First-principles data

the transition state in the aqueous cleavage of the Ge-Si bond of GeH3-SiH3 (a cluster model of SiGe) by acid hydrolysis with H3O⁺, 3 further explicit waters, etchant at 1 mol/L, direct path with no adduct; at this point: Ge-O forms, Ge-Si breaks and 2 H transfers
functional: B3LYP-D4/C-PCM
Ge(central)–Si(leaving) bond length: 2.780 angstrom
magnitude of the imaginary vibrational frequency: 1424 1/cm
forming Ge–O bond distance: 2.196 angstrom
∠(incoming group···central atom–leaving group): 166 °

first transition state for hydrolysis of the Ge-Si bond of the SiGe cluster model Ge(SiH₃)(OH)₂-SiH₃ in aqueous solution, 6 further explicit waters, in pure water, direct path with no adduct; at this point: Ge-O forms, Ge-Si breaks and H transfer
functional: B3LYP-D4/C-PCM
Ge(central)–Si(leaving) bond length: 3.378 angstrom
magnitude of the imaginary vibrational frequency: 49 1/cm
forming Ge–O bond distance: 1.845 angstrom
∠(incoming group···central atom–leaving group): 75 °

the second transition state in the aqueous oxidation of the Ge-Si bond of Ge(SiH3)3-SiH3 (a cluster model of SiGe) by ClO⁻, 3 further explicit waters, etchant at 1 mol/L, multistep oxidation; at this point: Ge-O forms, Ge-Si breaks and O-Cl breaks
functional: B3LYP-D4/C-PCM
Ge(central)–Si(leaving) bond length: 2.485 angstrom
magnitude of the imaginary vibrational frequency: 181 1/cm
forming Ge–O bond distance: 2.717 angstrom
∠(incoming group···central atom–leaving group): 41 °

the second transition state in the aqueous cleavage of the Ge-Si bond of Ge(OH)3-SiH3 (a cluster model of SiGe) by OH⁻ with N(CH3)4⁺, 3 further explicit waters, etchant at 1 mol/L, its parts already together, associative path; at this point: Ge-Si breaks
functional: B3LYP-D4/C-PCM
Ge(central)–Si(leaving) bond length: 3.610 angstrom
magnitude of the imaginary vibrational frequency: 49 1/cm

TS2 for the aqueous ClO⁻ oxidation of the Ge-Si bond in the GeH(OH)₂-SiH₃ cluster model of SiGe, 3 further explicit waters, etchant at 1 mol/L, multistep oxidation; at this point: Ge-O forms, Ge-Si breaks and O-Cl breaks
functional: B3LYP-D4/C-PCM
Ge(central)–Si(leaving) bond length: 2.531 angstrom
magnitude of the imaginary vibrational frequency: 341 1/cm
forming Ge–O bond distance: 2.744 angstrom
∠(incoming group···central atom–leaving group): 40 °

third transition state in the aqueous cleavage of the Ge-Si bond of Ge(OH)₃-SiH₃ (a cluster model of SiGe) by water (helped by NH₃), 3 further explicit waters, etchant at 1 mol/L, associative path; at this point: H transfer
functional: B3LYP-D4/C-PCM
Ge(central)–Si(leaving) bond length: 4.193 angstrom
magnitude of the imaginary vibrational frequency: 968 1/cm

first transition state in the aqueous oxidation of the Ge-Si bond of GeH(OH)2-SiH3 (a cluster model of SiGe) by H2O2 with HF, 3 further explicit waters, etchant at 1 mol/L, its parts already together, multistep oxidation; at this point: Si-F forms, Ge-Si breaks and 4 H transfers
functional: B3LYP-D4/C-PCM
Ge(central)–Si(leaving) bond length: 2.456 angstrom
magnitude of the imaginary vibrational frequency: 217 1/cm